Ge1 Pd6 Sb2 (P-62m) by r²SCAN -> permittivity at 633 nm (ε1) -4.1, permittivity at 633 nm (ε2) 28
layered LiFe(SO4)(OH) by r2SCAN+U -> largest spin moment within a sphere 3.45 μB, mean spin splitting in the top 1 eV of filled states 0.004 eV, mean spin splitting in the bottom 1 eV of empty states 0.008 eV, best other order less best altermagnet 0.0 meV per magnetic atom